Computed values

Within r²SCAN, SrPd2Bi (space group Pmmn, orthorhombic) is found to have a lattice constant a of 4.786 Å, a lattice constant b of 7.163 Å, a lattice constant c of 5.734 Å, a density of 8.606 g/cm³, a mean distance to the nearest neighbour of 2.861 Å and a mean distance from Bi to its 6 nearest neighbours of 2.820 Å.
AuAg5Zn6 (space group P-1, triclinic) was studied in GGA-PBEsol, where its lattice constant a equals 4.568 Å, its lattice constant b equals 5.906 Å and its lattice constant c equals 7.693 Å.
Within r²SCAN, a Se-on-S substitution (next to 4 Cd) in BeCd4S5 (space group I-4, tetragonal) (1 in 15) is found to have a lattice constant a of 8.956 Å, a lattice constant c of 5.709 Å, a mean distance from the doped site to its 4 nearest neighbours of 2.622 Å and a change in volume per atom of 0.835 %.
Within GGA-PBEsol, a Cr-on-Fe substitution in Fe4PtPd (space group F-43m, cubic) (1 in 16) (remark: doubtful) is found to have a lattice constant a of 6.661 Å, a mean distance from the doped site to its 6 nearest neighbours of 2.337 Å and a change in volume per atom of 0.315 %.
Within r²SCAN, MgAg8Sn2 (space group P-1) is found to have a lattice constant a of 4.143 Å, a lattice constant b of 6.650 Å and a lattice constant c of 7.977 Å.
Within HSE, Cu3Ga3Se2Te4 (space group C2, monoclinic) is found to have a lattice constant a of 35.58 Å, a lattice constant b of 5.948 Å, a lattice constant c of 5.919 Å and a β of the conventional cell of 99.22 °.
In5AlNP5 (space group Cm) was studied in r²SCAN, where its lattice constant a equals 20.92 Å, its lattice constant b equals 4.009 Å and its lattice constant c equals 6.962 Å.
Within r²SCAN, CdBiO3 (space group R3, rhombohedral) is found to have a lattice constant a of 5.816 Å, a lattice constant c of 14.76 Å, a density of 8.513 g/cm³, a mean distance to the nearest neighbour of 2.174 Å and a mean distance from Bi to its 6 nearest neighbours of 2.248 Å.
A Bi-on-Sb substitution in Sr2Au2Sb (space group Immm, orthorhombic) (16.7% Bi) was studied in r²SCAN, where its lattice constant a equals 4.668 Å, its lattice constant b equals 6.751 Å, its lattice constant c equals 8.814 Å, its mean distance from the doped site to its 4 nearest neighbours equals 3.112 Å and its change in volume per atom equals 0.674 %.
Ta4ZnGaC2 (space group P-6m2) was studied in r²SCAN, where its lattice constant a equals 3.111 Å, its lattice constant c equals 13.57 Å, its density equals 12.89 g/cm³, its mean distance to the nearest neighbour equals 2.330 Å and its shortest distance between two atoms equals 2.159 Å.
CoPd2 (space group I4/mmm, tetragonal) was studied in r²SCAN, where its lattice constant a equals 2.707 Å, its lattice constant c equals 11.29 Å, its density equals 10.91 g/cm³, its mean distance to the nearest neighbour equals 2.615 Å and its shortest distance between two atoms equals 2.615 Å.
Within r²SCAN, Nb4AlC2P (space group P-6m2, hexagonal) is found to have a lattice constant a of 3.210 Å and a lattice constant c of 12.70 Å.